Computed values

| Compound | Symmetry | System | Method | Remark | Electron affinity [eV] |
|---|---|---|---|---|---|
| orthorhombic GaAl4PSb4 | Imm2 | (100) surface, 4.3 Å thin film | HSE06 | - | 3.54 |
| monoclinic ZrSn3Se8 | P2/m | freestanding sheet, 2-layer stack | r2SCAN+D3(BJ) | doubtful: the cell may not be fully relaxed | 5.83 |
| tetragonal RbMgAgTe2 | I-4m2 | (100) surface, 6.7 Å thin film | LDA | - | 3.34 |
| monoclinic SnBiSe3 | P21/m | (010) surface, 8.1 Å thin film | HSE06 | - | 3.88 |
| tetragonal Tl2ZnF4 | I4/mmm | (100) surface, 8.2 Å thin film | EV93 | - | 1.74 |
| trigonal GaAl3P2As2 | P3m1 | (11-20) surface, 9.8 Å thin film | LDA | - | 4.04 |
| monoclinic RhGaSe3 | P21/m | freestanding sheet, 3-layer stack | sX-LDA | - | 4.74 |
| monoclinic Tl2HSBr | P21/m | (100) surface, 6.0 Å thin film | HSE06 | - | 2.42 |
| monoclinic SnGeSSe3 | Cm | freestanding sheet, 1L | HSE06+D3(BJ) | doubtful | 5.30 |
| rhombohedral YBiO3 | R-3 | (0001) surface, 9.8 Å thin film | rSCAN | - | 3.32 |
| tetragonal GeSi4 | I41/amd | (101) surface, slab thickness 11.5 Å, H-passivated | HSE06 | - | 3.35 |
| Cs2HgF4 | I4/mmm | (001) surface, 7.1 Å film | r²SCAN | - | 2.38 |
| BeHg4Te5 | - | (010) slab, thickness t ≈ 9 Å (ordered-cell indices), Se substitution at the outermost Te sites | PBEsol | - | 4.58 |
| rhombohedral K4CdBi2 | R-3m | (11-20) surface, 12.2 Å thin film | LDA | - | 2.94 |
| Rb3Cd2Cl7 | I4/mmm | (100) surface, 7.8 Å film | LDA | - | 3.44 |
| tetragonal InBN2 | I-42d | (110) surface, 7.9 Å thin film | HSE06 | - | 3.68 |
| monoclinic K2MgGeS4 | C2 | (100) surface, 10.6 Å thin film | rMS-RPBEl | - | 2.71 |
| rhombohedral GaAl3PSb3 | R3m | (11-20) surface, 6.4 Å thin film | HSE03+SOC | doubtful: this k-mesh is coarse for a metal | 4.79 |
| Ba2LaRhO6 | Fm-3m | (110) surface, 6.0 Å film | r²SCAN | - | 3.15 |
| monoclinic ZrSnO4 | C2/c | (001) surface, 3.8 Å thin film | LDA | - | 4.53 |
| AuGaSe2 | Pna21 | (100) surface, 10.1 Å film | HSE06 | - | 4.47 |
| trigonal CsRbZn2P2 | P-3m1 | (11-20) surface, 10.2 Å thin film | r²SCAN | - | 1.88 |
| monoclinic Hf2S3Se | Pm | freestanding sheet, 3-layer stack | rVV10 | - | 5.27 |
| trigonal WMoAl2N4 | P3m1 | (11-20) surface, 6.0 Å thin film | PBEsol | - | 3.69 |